Simulation summary

When Mg₂ScWS₃O₃ (No. 1) is calculated with WC (remark: doubtful: it includes the strain energy of another functional's geometry), the mixing energy relative to Mg₂ScWO₆ and Mg₂ScWS₆ in the R3 structure is 83.15 meV/atom.